amorphous SiO2 with 4.1 OH per nm², reaction O-[C3H9Si]* + Ta(NtBu)(NMe2)3 → O-Ta(NtBu)(NMe2)2* + [C3H9Si]NMe2 (Ta(NtBu)(NMe2)3 = (tert-butylimido)tris(dimethylamido)tantalum) at a full inhibitor layer of (dimethylamino)trimethylsilane (bound by SiMe3(NMe2) + H* → SiC3H9* + C2H7N; 2.8 per nm²), less one molecule per cell,, 1.45 nm² cell, gas at 10 Pa by transition-state theory on r²SCAN+rVV10 (remark: not checked against measurements; from a constrained structure, not a true saddle; one patch of a glass that a learned potential made; the slab has a lower form; the true top may be higher; with estimated vibrations) -> lg(r_net / s⁻¹) per site, competing pathways excluded, T = 150 °C -14.8, lg(r_net / s⁻¹) per site, competing pathways excluded, T = 250 °C -12.7, lg(r_net / s⁻¹) per site, competing pathways excluded, T = 350 °C -11.2